First-principles data

| Crystal | Space group | System | Theory | Remark | Result |
|---|---|---|---|---|---|
| Y2CoAl(1 1 0) | P4/mmm | 7.2 Å thick film | WC | - | work function 3.10 eV |
| Ba2AgZn4Ge3 | P-4m2 | substitutional indium on the silver site (In_Ag), substitution level 1/4 | r2SCAN meta-GGA | - | cell length a 4.518 Å; cell length c 10.75 Å; avg. dopant–NN distance (4 neighbors) 2.675 Å; ΔV_atom/V_atom 0.653 % |
| MAX-phase Zr2InN | - | substitutional tin on the indium site (Sn_In), substitution level 1/8 | HSE06 hybrid DFT | - | density of states within about 0.4 eV of the Fermi energy 0.324 states/eV per atom |
| enargite-type Cu3PS4 | - | substitutional silicon on the phosphorus site (Si_P), substitution level 1/8 | r2SCAN meta-GGA | - | cell length a 7.218 Å; cell parameter along the b axis 6.295 Å; cell length c 6.048 Å; avg. dopant–NN distance (4 neighbors) 2.139 Å; ΔV_atom/V_atom 0.218 % |
| In2Al2PSb3(0 1 0) | Cm | 6.6 Å thick film | HSE06 hybrid DFT | - | average nearest-neighbour interatomic distance 2.559 Å; film thickness measured between the outermost atomic centers 5.089 Å; minimum distance between any two atoms 2.317 Å |
| TlSe-type InGaTe2 | - | - | MS1 | - | theoretical bandgap energy 0.00 eV |
| Cs5Br3I2 | C2/m | neutral Br vacancy (5-fold site), 30-atom cell, from the pure elements | SevenNet-0 (machine-learned potential) | doubtful: it relaxed to a cell whose proportions differ from the given one's by over 8% | formation energy E_f 2.03 eV |
| SrMn2F6(0 1 0) | C2/m | 8.1 Å thick film | PBEsol+DMFT | not the ground state | maximum dynamically screened moment of a d shell in the paramagnetic state 4.922 μ_B; max. instantaneous d moment 4.930 μ_B |